First-principles data

We ran r2SCAN with HSE06 band edges on Ir_Al in Al7BN8 in Cm, no. 8 (an ordered alloy, on the 4b site with 4 N neighbours at a mean 1.90 Å, with the pure elements as reservoirs) (remark: not checked against measurements) and found that its midgap formation energy is 7.03 eV and its lowest-formation-energy charge state at midgap is 0.00 e.
We ran r2SCAN on HSE06 geometries on a nearest-neighbor La_Hf–Sc_Hf pair in monoclinic hafnia in P21/c, no. 14 (charge -1, spin 1/2, about C1 symmetry, nucleus: Hf with 7 O at 2.02 to 2.30 Å, 3.82 Å from the atom with the most spin) (remark: this charge is never the stable one) and found that its Voronoi spin population of the atom is 0.003 electrons.
We ran PBEsol on HSE06 geometries on Mo_Al in α-aluminum oxide (charge 0, spin 3/2, about C3 symmetry, nucleus: Al with 6 O at 1.84 to 1.97 Å, 2.84 Å from the atom with the most spin, mean of 3 alike) (remark: the isotropic part lacks core polarization) and found that its ²⁷Al isotropic hyperfine coupling constant is 4.64 MHz and its b(²⁷Al) = (A∥ − A_iso)/2 is 0.73 MHz.
We ran DFT-LDA on Be-doped rock-salt SrO (4 Be replacing Sr in 16 formula units) (one quasi-random cell, stress-free, space group P1) (remark: not checked against measurements) and found that its calculated VBM–CBM gap is 3.48 eV.
When Ru(acac)2(CO)2* → Ru(acac)(CO)2* + acac* on Ru(0001) with 5.7 CO nm⁻² preadsorbed (1.59 nm² cell, acac: acetylacetonate) is calculated with r2SCAN+rVV10//rev-vdW-DF2 (remark: the same calculation in rev-vdW-DF2 missed its lab check on clean surfaces' barriers; a lower path may have been missed; any barrier to entering the layer is left out; DFT didn't follow the whole path), the transition-state energy relative to the gas-phase reactant is -2.45 eV.
We ran G0W0 from r2SCAN + r2SCAN relaxation energies on Au_B in zinc-blende boron phosphide (remark: spin-orbit coupling matters here, and is left out; less sure for a partly filled d or f shell; a charge may not be stable; not converged with the cell's size; not checked against measurements) and found that its (+1/+2) charge transition level above the VBM is -0.07 eV.
We ran binary-encounter-Bethe (BEB) theory on G0W0 levels//ωB97X-D3(BJ) on gaseous ZrCl2(NEt2) (name: dichloro(diethylamido)zirconium) (remark: not checked against measurements) and found that its total electron impact ionisation cross-section at 8 eV is 0.171 Å², its total electron impact ionisation cross-section at 10 eV is 0.605 Å², its total electron impact ionisation cross-section at 12 eV is 1.39 Å², its total electron impact ionisation cross-section at 15 eV is 4.56 Å², its total electron impact ionisation cross-section at 20 eV is 10.5 Å² and its total electron impact ionisation cross-section at 30 eV is 18.5 Å².
When a Ga atom (bonded to 4 O; 3.61 Å from the defect) at an O vacancy (charge +2; the missing O was bonded to 2 Ga and 1 Zn; nearest metals Ga at 2.0 Å, Ga at 2.1 Å, Zn at 2.5 Å, Ga at 3.3 Å and Ga at 3.4 Å) in a-GaZnO (Ga:Zn = 1:1) is calculated with r²SCAN (remark: such values missed their lab check; a learned potential made the glass), the ⁷¹Ga C_Q is 22.3 MHz and the η (EFG) is 0.58.
We ran PBEsol on r2SCAN+rVV10 geometries on a free-standing (001) film of 6 cation layers cut from monoclinic (P21/c) Hf0.5Zr0.5O2 (Hf and Zr in alternate planes, 2×1 cell, bare, doped with 2 Gd for Hf and 1 O vacancy per 53 Å² cell, dopants in the second cation layer at the face with the lower vacuum level before doping) (remark: not checked against measurements; includes a lasting rearrangement of the host) and found that its dopant formation energy with bixbyite Gd2O3 as source and monoclinic HfO2 as sink is 0.504 eV per Gd and its change in vacuum level difference upon doping (initially higher-E_vac face minus initially lower-E_vac face) is 0.53 eV.
We ran ωB97X-D3(BJ) on the NbI5 + TiCl4 → NbClI4 + TiCl3I ligand-exchange transition state in the gas phase (singlet path, step 2 of 2) and found that its niobium–iodine distance for the bond that the reaction cleaves is 2.87 Å, its Mayer bond order (MBO) of the Nb–I bond cleaved during the reaction is 0.69, its titanium–chlorine distance for the bond that the reaction cleaves is 3.59 Å, its Mayer bond order (MBO) of the Ti–Cl bond cleaved during the reaction is 0.03, its Nb–Cl separation for the bond created by the reaction is 2.31 Å and its MBO of the Nb–Cl bond that forms in the reaction is 1.15.
When wurtzite-structure GaN containing 16.7 at.% zinc and 16.7 at.% hafnium relative to total cations ((0001) film at +2% biaxial strain, one quasi-random Ga32Zn8Hf8N48 cell, uniform polarization reversal through the layered hexagonal structure) is calculated with GGA-PBEsol (remark: not checked against measurements), the barrier height for polarization switching is 268.5 meV per formula unit, the end-point energy difference of the switching path (final minus initial) at fixed dopant arrangement is -3.3 meV per formula unit and the switched charge density along c divided by two (Ps) is 113.6 μC/cm2.
We ran transition-state theory with Eckart tunneling on PW6B95-D3(BJ)//ωB97X-D3(BJ) on the gas-phase reaction CoCp2 + SiF(OSiH3)3 → CoCpF + Si(OSiH3)3(cyclo[CHCHCHCHCH]) (second reactant: a molecular model of a fluoride; surface modeled: silica) (remark: not checked against measurements; needs a change of spin, so may be far slower; another path, which needs no crossing of spins, may set the rate) and found that its quartet-channel log₁₀[k_HPL/(cm³ molecule⁻¹ s⁻¹)] at 100 °C is -36.4, its quartet-channel log₁₀[k_HPL/(cm³ molecule⁻¹ s⁻¹)] at 200 °C is -32.1, its quartet-channel log₁₀[k_HPL/(cm³ molecule⁻¹ s⁻¹)] at 300 °C is -29.2 and its quartet-channel log₁₀[k_HPL/(cm³ molecule⁻¹ s⁻¹)] at 400 °C is -27.1.
When a C atom (in C2H5O; bonded to 2 H, O and C) of the adsorbed product of the step OH* + EtOH → OEt* + H2O on hydroxylated (111) surface of bixbyite-type In2O3 with a bridging OH coverage of 3.4 nm⁻² (coverage 0.56 per nm²) is calculated with r2SCAN+rVV10 (remark: the product may have lower forms), the shortest C–H bond length is 1.10 Å, the maximum bond distance r_max(C–H) is 1.11 Å, the d(C–O) is 1.40 Å, the bond length d(C-C) is 1.52 Å and the height above the topmost non-hydrogen atom of the adsorbate-free surface is 1.1 Å.
We ran HSE on a nearest-neighbor Mg_Ga–Zn_Ga pair in zinc-blende gallium(III) phosphide in F-43m, no. 216 (charge -1, spin 1/2, about Cs symmetry, nucleus: P with 2 Ga at 2.32 Å, 1 Zn at 2.36 Å and 1 Mg at 2.52 Å, with the most spin) (remark: probably depends on the cell's size; the isotropic part lacks core polarization) and found that its ³¹P HFC Axx (principal value of smallest magnitude) is -54.6 MHz, its middle principal phosphorus-31 HFC value by magnitude is -56.9 MHz and its strongest principal phosphorus-31 hyperfine coupling is 295 MHz.
We ran r²SCAN on Hf0.5Zr0.5O2, polar orthorhombic phase (Pca21) ((101) film at -1% biaxial strain, one quasi-random Hf16Zr16O64 cell, uniform polarization reversal with oxygen crossing the cation planes, through Pbcm) (remark: the same calculation in r2SCAN+rVV10 missed its lab check; real films switch at far lower fields) and found that its forward intrinsic coercive field (maximum-slope estimate from the switching path) is 16.0 MV/cm and its Ec,int from the path's maximum slope, backward direction is 16.0 MV/cm.
We ran PBE0-D3(BJ)/SMD//B3LYP-D4 on the aqueous-phase reaction in which HO2⁻ oxidizes the Ge-Ge bond of the germanium model cluster GeH2(GeH3)-GeH3 (6 further explicit waters, etchant at 1 mol/L, one-step oxidation) (remark: this method missed its lab check; the change with temperature is unreliable; ωB97M-V's barriers for Ge and SiGe are far above those from measured etch rates) and found that its log₁₀(k_TST/s⁻¹) per bond (80 °C, [etchant] = 1 M) is -5.6.
We ran r²SCAN on a nearest-neighbor B_Al–Y_Al pair in w-aluminum nitride (charge 0, Cs symmetry, atom: the defect's B, with 3 N as neighbours) and found that its Einstein wavenumber ν̃_E in the stiffest direction with the remaining atoms held fixed is 900 1/cm, its second-highest vibrational wavenumber from the single-atom partial Hessian (all other atoms frozen) is 789 1/cm and its Einstein wavenumber along the softest principal axis (all other atoms fixed) is 564 1/cm.
When a Ga atom (bonded to 4 O; 3.04 Å from the defect) at an O vacancy (charge 0; the missing O was bonded to 3 In and 1 Ga; nearest metals In at 1.7 Å, Ga at 1.8 Å, In at 2.2 Å, In at 2.6 Å and Ga at 3.0 Å) in a-InGaO (In:Ga = 1:1) is calculated with LAK on r2SCAN geometries (remark: such values missed their lab check; a learned potential made the glass; the sign means little, as η is near 1), the ⁷¹Ga C_Q is -25.2 MHz.
When He interstitial at the Si-core 90° basal Shockley partial dislocation in SiC (silicon carbide) in P63mc, no. 186 (4H polytype, Burgers vector 1/3⟨1-100⟩, line along ⟨11-20⟩, glide plane (0001), core structure: glide set, with the double-period reconstruction, one defect per 12.3 Å of line) is calculated with r²SCAN (remark: this method missed its lab check in Si), the binding energy to the dislocation (positive = attractive) at a Fermi level 0.48 eV above the VBM is 0.59 eV and the binding energy to the dislocation (positive = attractive) at a Fermi level 2.4 eV above the VBM is 0.59 eV.
We ran HSE on a nearest-neighbor Au_Si–Sb_Si pair in silicon-I (in its lowest form at each charge) (remark: the spin is unsure) and found that its relaxation volume for q = +1, EF at the VBM is 14.8 Å³, its relaxation volume (charge state +1, electron reservoir at the CBM) is 12.0 Å³, its lower bound over defect orientations of the formation energy change per unit tensile biaxial strain in the (001) plane, charge +1, Fermi level at VBM is -152 meV/%, its biaxial strain coefficient of the defect formation energy ((001) plane, tensile positive), highest value over all orientations, charge state +1, Fermi energy at the valence-band edge is -38 meV/%, its strain derivative of the defect formation energy for uniaxial stress along [110] (tensile strain positive), charge state +1, EF at the VBM, minimum over defect orientations is -98 meV/% and its maximum strain derivative of the defect formation energy over orientations, uniaxial tension along [110], charge state +1, Fermi level at the VBM is 44 meV/%.
We ran r²SCAN on Nb_Zr in Zr (zirconium) in P63/mmc, no. 194 (remark: not checked against measurements) and found that its Nb defect formation energy (reference: elemental bulk Nb) is 0.68 eV.
We ran HSE06 on r2SCAN geometries on an In atom (with a share of the trapped electrons; neighbours O at 2.10, 2.18, 2.21 and 2.39 Å; nearest metal In at 2.92 Å; 1.88 Å from the defect) at an O vacancy (charge 0; the missing O was bonded to 4 In; nearest metals In at 1.9 Å, In at 2.2 Å, In at 2.3 Å, In at 2.7 Å and In at 3.9 Å) in amorphous In-Ga-Zn oxide (In:Ga:Zn = 4:1:1) (remark: such values missed their lab check, which had only other elements; a learned potential made the glass; the sign means little, as η is near 1) and found that its ¹¹⁵In nuclear quadrupole coupling constant (C_Q) is 180 MHz and its η (EFG) is 0.98.
We ran r2SCAN-D4//ωB97X-D3(BJ) on the product complex of the gas-phase protolysis Cu(P(CH3)3)(acac) + HI → Cu(P(CH3)3)I + Hacac (singlet; Hacac: acetylacetone (enol), acac: acetylacetonate) (remark: not checked against measurements) and found that its H_rel (298 K, separated reactants as zero) is -100.9 kJ/mol.
We ran r2SCAN+rVV10 on the reaction Cl* + H* → HCl(g) (recombinative desorption) at two neighbouring top atoms (In-Cl and In-H) on otherwise hydrogen-covered InN(0001) surface (H on three top atoms in four, 1.30 nm² cell) (remark: not checked against measurements) and found that its overall reaction energy, products separated is 2.08 eV.